First-principles data

SrYCuS3 [Pnma] by r2SCAN -> specific heat c_v at 298 K 0.414 J g⁻¹ K⁻¹
ErZnAsO [P4/nmm], at 600 K by r2SCAN -> lattice thermal conductivity (κ_l) along [100] 3.5 W/(m K), b-axis lattice thermal conductivity 3.5 W/(m K), lattice thermal conductivity κ_l in the c direction 1.3 W/(m K)
MgScRhO4 [Imma] by r2SCAN -> frequency of the strongest IR mode 486 1/cm, infrared intensity I_IR of the strongest IR-active phonon 747 km/mol, total integrated IR intensity 4908 km/mol, maximum polar-mode LO frequency ω_LO 688 1/cm
Li2SnTeO6 [Pnn2] by r2SCAN -> stiffness coefficient c11 145 GPa, stiffness coefficient c12 41.8 GPa, stiffness coefficient c13 73.2 GPa, stiffness coefficient c22 271 GPa, stiffness coefficient c23 93.9 GPa, stiffness coefficient c33 214 GPa